STe₂ (C2), (111) face by r2SCAN+rVV10 => surface energy 0.3 J/m²
AuTa₄TeW₂ (Cmcm) by DFT-r2SCAN => G 51 GPa, Young's modulus 139 GPa
In₂SSe₂ (R3̄m) by DD-r2SCANH with spin-orbit coupling => calculated band gap E_g 1.0 eV
Ce₄La₂O₁₁ (P2₁/c) by DFT-r2SCAN => bulk modulus B 154 GPa
SiTi₂ (P6₂22) by DFT-r2SCAN => magnetic moment 0.0 μ_B/atom
InTe3 (Cmcm) by r2SCAN+rVV10 => calculated band gap E_g 0.0 eV
Au₂Ba₂Pt (C2/m) by DFT-r2SCAN => average volume per atom 29 Å3/atom
AlGeTe (P3̄m1) by vdW-DF3-opt2 => formation energy from the elements -0.3 eV atom⁻¹
CuLa₄Li₃O₄Te₄ (P4̄2m) by DFT-r2SCAN => density ρ 5.92 g/cm³, energy above the convex hull of competing phases 2 meV/atom, cohesive energy 5.21 eV atom⁻¹
BaCdLuPSe₂ (Cmcm) by r2SCAN+rVV10 => formation energy from the elements -1.6 eV atom⁻¹
Mg19Sb13 (P2/m) by r2SCAN+rVV10 => density ρ 3.14 g/cm³, energy above the convex hull of competing phases 112 meV/atom, cohesive energy 2.59 eV atom⁻¹
Se₂TeZn₃ (Cc) by r2SCAN+rVV10 => magnetic moment 0.0 μ_B/atom